DFT results

1. wz-Al₀.₈₃Sc₀.₁₇N with a cation-site Gd concentration of 4.17%, zero external stress, random alloy modelled by one Al₃₈Sc₈Gd₂N₄₈ SQS, no domain walls: GGA-PBEsol (remark: the same calculation in r2SCAN+rVV10 missed its lab check) d33 piezoelectric coefficient 13.0 pm/V, d31 piezoelectric coefficient -5.1 pm/V, d15 piezoelectric coefficient -3.6 pm/V, clamped-film piezoelectric coefficient d33,f along c 7.98 pm/V
2. low-density a-InGaZnO₄ model with ρ = 5.53 g·cm⁻³, H atom (neighbours Zn at 1.75 Å (which has 3 O), Zn at 1.82 Å (3 O); nearest O at 2.48 and 2.60 Å) at interstitial H (charge 0; as H on metal; nearest metals Zn at 1.7 Å, Zn at 1.8 Å, Ga at 3.1 Å, Zn at 3.4 Å and Ga at 3.6 Å): LAK on r²SCAN geometries (remark: a learned potential made the glass; the structure isn't a minimum in HSE06; this form is never the stable one in HSE06) ¹H Fermi contact hyperfine coupling 547 MHz, ¹H hyperfine interaction along the principal axis of weakest coupling 545 MHz, ¹H hyperfine interaction along the principal axis of second-strongest coupling 546 MHz, principal ¹H hyperfine coupling constant of greatest magnitude 550 MHz
3. interstitial F at the Σ11 (113)[1-10] symmetric tilt grain boundary in fluorite CoSi2, 1.07 solute atoms per nm²: r²SCAN + Landauer transport (remark: this method missed its lab check on pure metals' clean boundaries; may not be converged) excess specific resistance relative to the clean boundary -0.2 fΩ m², specific resistance 1.79 fΩ m², R̄ 58.9 %, Landauer conductance per unit area 0.3294 ×10¹⁵ S/m²
4. gaseous Fe(dmae)2, dmae: 2-dimethylaminoethoxo: PBE0-D3(BJ) (remark: a ground state's spin is unsure) Fe-O bond length (central atom to ligand) 1.874 Å, Fe-N bond length (central atom to ligand) 2.225 Å, IAO net atomic charge on the central iron atom 1.24 e, Bader partial charge on the Fe centre 1.32 e
5. fluorinated (10-10) facet of wurtzite-phase ZnO carrying 11.9 F per square nanometre, ligand transfer F* + AlCl(CH3)2 → Cl* + AlF(CH3)2, which hands Cl to a top Zn atom (originally bonded to 4 F and 1 O; already with 1 Cl in place of as many F), in-plane supercell area: 1.34 nm2: HSE06-D3(BJ)//r²SCAN+rVV10 (remark: r2SCAN+rVV10 missed its lab check on barriers; a higher saddle may lie on the way; a lower path may exist; the surface is metastable, as it has a lower form) reaction barrier with respect to the adsorbed reactant 0.17 eV, transition-state energy relative to the separated reactants -1.78 eV, Ea,rev (from the adsorbed products) 0.53 eV, overall barrier including desorption (largest rise from any state to a later one) 1.61 eV
6. amorphous Ta₂O₅ with 4.7 OH per 100 Å² of surface, reaction O-H* + MoO2Cl2 → O-MoO2Cl* + HCl, 1.27 nm² periodic slab model: ωB97M-V//r²SCAN+rVV10 (remark: not checked against measurements; one patch of a glass that a learned potential made; other bonds change too; the slab has a lower form) energy of the adsorbed products relative to the separated reactants -1.23 eV, reaction energy from the separated reactants to the separated products -0.89 eV, product desorption energy 0.34 eV
7. Pb₂ZrTiO₆ (space group R3m, #160), carbon dopant on an oxygen site, 9b site bonded to 1 Zr, 1 Ti and 1 Pb, average bond length 2.19 Å: r²SCAN with HSE06 band edges (remark: a further charge may be stable) max. stable charge state q 6 e, lowest stable defect charge state -2 e
8. gaseous VCl3(NHMe), name: trichloro(methylamido)vanadium: ωB97M-V//ωB97X-D3(BJ) (remark: not checked against measurements; the double hybrid and the other functionals disagree) vertical ionization energy 9.04 eV
9. amorphous Al₂O₃ with 7.2 OH per 100 Å² of surface, reaction Mo(CO)6 → Mo(CO)5* + CO at a full inhibitor layer of pivalic acid (bound by tBuCOOH + OH* → C5H9O2* + H2O; 3.6 per nm²), cell footprint 1.11 nm², gas pressure set to 10 Pa: transition-state theory on rev-vdW-DF2//r²SCAN+rVV10 (remark: not checked against measurements; from a constrained structure, not a true saddle; one patch of a glass that a learned potential made; the slab has a lower form; with estimated vibrations) log10 k_fwd (k_fwd in s⁻¹, adsorbed reactant) at 250 °C -47.2
10. Be-Ge co-doped wurtzite GaN with 8.33% Be and 8.33% Ge on the cation sites, no applied stress, one SQS realization with cell contents Ga₄₀Be₄Ge₄N₄₈: r²SCAN+rVV10 mean Born effective charge of nitrogen at right angles to the c axis -2.60 e, mean transverse (Born) effective charge Z*T of N for displacement and polarization along c -2.73 e
11. iPrOH adsorbed on bare Ta(110), molecular adsorbate, areal density 0.81 nm⁻²: r²SCAN+rVV10 (remark: at best metastable, as a reacted form is lower in r2SCAN+rVV10) Bader charge on the adsorbate (net, positive for electron loss) -0.09 e, ΔΦ_ads -1.01 eV
12. β-Si3N4(0001) with 6.0 NH2 and 6.0 NH per nm², etch step (*N)ZrF3 + H2O(g) → *NH + ZrF3(OH)(g) (H2O breaking the last Zr-N back bond; once the site has reacted with 2 HF; Zr in place of the reacting Si atom; the site also has a dative bond to *NH2), 1.50 nm² cell: r²SCAN+rVV10 (remark: this method missed its lab check on barriers) reaction barrier measured from the adsorbed initial state 0.63 eV, transition-state energy relative to the separated reactants 0.01 eV, reverse barrier height measured from the adsorbed product state 1.02 eV, overall energy barrier (largest increase from any state to a subsequent one, including desorption) 1.87 eV
13. reaction Al(C2H5)(EtCp)* → Al(C2H5)* + (EtCp)* on Al/Ir-terminated IrAl(110): RPBE//rev-vdW-DF2 (remark: this method puts whole depositions too far uphill) reaction energy E_rxn, non-interacting separate adsorbates -0.26 eV
14. gas-phase dissociation Rh(allyl)(CO)3 → Rh(CO)3 + allyl: PBE0-D3(BJ)//ωB97X-D3(BJ) (remark: not checked against measurements) 0 K bond dissociation energy 2.21 eV
15. amorphous 2:1:1 indium-gallium-zinc oxide, O atom (bonded to 3 Ga and 1 Zn; to 2 Ga and 1 Zn without the defect; 3.24 Å from the defect) at interstitial H (charge -1; as a hydroxyl; nearest metals Ga at 2.4 Å, Zn at 2.6 Å, Ga at 2.6 Å, Ga at 2.6 Å and In at 2.9 Å): LAK on r²SCAN geometries (remark: such values missed their lab check; a learned potential made the glass; the structure isn't a minimum in HSE06; metals trap two of the electrons, and in HSE06 such forms are almost never as stable as charge +1; includes a lasting rearrangement of the glass) ¹⁷O quadrupole coupling C_Q (eQV_zz/h) 4.49 MHz
16. elementary step *CH₂OH → *HCHO + *H on tetragonal-phase MoSi₂(110) with mixed Mo/Si termination: RPBE//rev-vdW-DF2 (remark: not checked against measurements) reaction energy E_rxn, non-interacting separate adsorbates -0.56 eV
17. near-interfacial V_O in an amorphous Al₂O₃/In₃GaZn₂O₈ bilayer, both layers amorphous, 0.1 Å from interface 1 in a-In₃GaZn₂O₈, coordinated by 1 Al, 1 Ga and 1 In, EF at the a-In₃GaZn₂O₈ VBM, chemical potential referenced to O₂ molecules: r²SCAN (remark: one site in one model; a lower structure may be missing; not checked against measurements) E^f (q = +2) -0.02 eV
18. Al(111) slab, initially bare, with O surface coverage of 29.0 atoms per square nanometre, reaction O(g) → O(surface), in-plane supercell area: 0.83 nm2: r²SCAN+rVV10 (remark: this method missed its lab check; a rebuilt layer, which a real surface needn't reach) average reaction energy from zero to this coverage -8.07 eV
19. the reaction Al(EtCp)I* → Al(EtCp)* + I* on Al/Co-terminated CoAl(110): rev-vdW-DF2 (remark: this method puts whole depositions too far uphill) reaction energy E_rxn, non-interacting separate adsorbates -0.43 eV
20. Si(100)-(2×1), with one OH and one H on each dimer, and every OH on the same side of the row, band of the Si-O stretch of OH bonded to Si (2 modes per cell) at the reacting site before the step O-H* + HfCl4 → O-HfCl3* + HCl, 1.2 nm² cell: r²SCAN+rVV10 (remark: not checked against measurements; this method's intensities are noisy on Si and Ge, and weak ones by twofold or more) integrated IR absorption intensity per cell, polarised along the surface normal 130 km/mol
21. *CH₃C(CH₂)O → *CH₃C(CH)O + *H over Cu(111): harmonic transition-state theory on r²SCAN+rVV10//rev-vdW-DF2 (remark: the same calculation in rev-vdW-DF2 missed its lab check on barriers) log10 kf(200 °C) in s⁻¹ 2.9, log10 kf(300 °C) in s⁻¹ 4.7, log10 kf(400 °C) in s⁻¹ 5.9, log10 of the reverse rate coefficient in s⁻¹ per surface site at 300 °C, for unit coverages of the reacting species 6.4
22. AlMe2Cl adsorbed on bare NiSi(010), in the setting Pnma, whose b is the shortest axis, molecular adsorbate, areal density 0.89 nm⁻²: r²SCAN+rVV10 (remark: not checked against measurements; the thin slab distorts; the surface is metastable, as it has a lower form; at best metastable, as a reacted form is lower in r2SCAN+rVV10) adsorption energy relative to half a free dimethylaluminium chloride molecule, [AlMe2Cl]2 -1.18 eV
23. OCH₃-covered SiO₂(101) in the α-cristobalite phase with an areal density of 4.9 OCH₃/nm², (dimethylamino)trimethylsilane adsorbed, cell footprint 1.63 nm², gas pressure set to 10 Pa: transition-state theory on HSE06-D3(BJ)//r²SCAN+rVV10 (remark: not checked against measurements; a lower, reacted state exists) log10(equilibrium coverage) of the molecularly adsorbed species at 250 °C, as a fraction of sites and with reactions neglected -9.6
24. polar orthorhombic (Pca21) HfO2 with Sn on 18.8% of the cation sites, stress-free, one quasi-random Hf26Sn6O64 cell, uniform polarization reversal with oxygen crossing the cation planes, through Pbcm: r²SCAN+rVV10 (remark: not checked against measurements) polarization switching barrier 163.5 meV per formula unit, energy of the polarization-reversed state with respect to the starting state, for a fixed dopant arrangement 1.0 meV per formula unit, Ps along c (ΔP/2) 73.4 μC cm⁻²